Formula & Case & Method & Remark & Mean bond length of O bound to 4 cations (at the face with the higher vacuum level) [Å] & Mean Bader charge of O bound to 4 cations (at the face with the higher vacuum level) [e] \\
\hline
a free-standing (110) film of 7 cation layers cut from tetragonal (P42/nmc) Hf0.5Zr0.5O2 & indexed on a 3.6 × 3.6 × 5.2 Å cell, Hf and Zr in alternate planes, bare & r²SCAN+rVV10 & not checked against measurements; the film left that phase as it relaxed, and what it became depends on the search & 2.24 & -1.37 \\